Task: estimate the HSE06@PBE result for a (110)-oriented zincblende Si$_{0.5}$Ge$_{0.5}$ surface (No. 216) (hydrogen-terminated film, 3.9 Å thick).
Answer: calculated lowest direct band-gap energy E$_{dir}$ 2.863 eV

Task: estimate the PBE+U result for orthorhombic Cu₂O₈SSe (#38) (remark: doubtful: it includes the strain energy of another functional's geometry).
Answer: ΔE$_{mix}$ vs. Cmcm CuSeO$_4$ and Cmcm CuSO$_4$ 4.832 meV/atom

Task: estimate the r²SCAN+rVV10 result for PtMo$_3$Te$_8$ (No. 25) (remark: doubtful: it includes the strain energy of another functional's geometry).
Answer: E$_{form}$ -0.2 eV per atom

Task: estimate the PBEsol result for Cd$_{In}$ in InPS$_4$ (No. 82) (1/5 substitution) (remark: doubtful).
Answer: net spin magnetisation per cell 0.479 Bohr magnetons and largest on-site spin moment 0.028 Bohr magnetons

Q: What does LDA give for the (100) surface of NaZn2Ga2 (I4/mmm) (5.9 Å film)?
A: The E$_{vac}$ − E$_F$ is 3.8 eV.

Task: estimate the optB88-vdW result for the (010) surface of Ag2CuSn (Pm) (20.6 Å film).
Answer: density of electronic states g(E) within roughly 0.2 eV on either side of the Fermi level 0.288 states/eV per atom

Q: What does PBEsol give for a (10$\bar{1}$0)-oriented W$_2$Mo surface (No. 164) (3.9 Å thick film)?
A: The average nearest-neighbour interatomic distance is 2.464 Å, the geometric slab thickness excluding atomic radii is 2.232 Å and the smallest interatomic separation is 2.358 Å.

Q: What does PBE give for a (010)-oriented ordered Sc$_{0.25}$Al$_{0.75}$N surface (No. 8) (6.5 Å thick film)?
A: The average nearest-neighbour interatomic distance is 1.863 Å, the geometric slab thickness excluding atomic radii is 5.226 Å and the smallest interatomic separation is 1.806 Å.

Q: What does PBEsol+D3 give for H$_{i}^{0}$ in willemite-II silicon nitride (No. 220) (28-atom host supercell, N-rich regime) (remark: doubtful: it includes the strain energy of another functional's geometry)?
A: The E$_f$ is 2.6 eV.

Q: What does PBE give for a (100)-oriented Ga$_2$AlSb$_3$ surface (No. 44) (6.6 Å thick film)?
A: The surface formation energy is 0.5 J/m2.

Task: estimate the PBEsol result for HfTa$_2$MoW$_2$C$_6$ (No. 6).
Answer: mean bond length at the Mo site for 6-fold coordination 2.191 Å and mean bond length at the W site for 6-fold coordination 2.202 Å

Q: What does PBEsol give for a (110)-oriented Ti$_2$MoAl surface (No. 225) (6.7 Å thick film)?
A: The surface formation energy is 2.3 J/m2.

Q: What does rev-vdW-DF2 give for a sheet of TiSnS4 (P2/m) (2 layers) (remark: doubtful)?
A: The density of electronic states g(E) within roughly 0.2 eV on either side of the Fermi level is 0.187 states/eV per atom.

Q: What does PBE give for a neutral As vacancy (next to 1 Al and 3 Ga) in Ga2AlAs3 (Cm) (30-atom cell, from the pure elements) (remark: doubtful)?
A: The E$_f$ is 3.3 eV.

Task: estimate the LDA result for a sheet of ordered In$_{0.5}$Ga$_{0.5}$Se (No. 156) (1 ML) (remark: doubtful).
Answer: IP 6.2 eV

Task: estimate the PBE result for a (100)-oriented IrPdGe surface (No. 129) (7.8 Å thick film).
Answer: density of electronic states g(E) within roughly 0.2 eV on either side of the Fermi level 0.692 states/eV per atom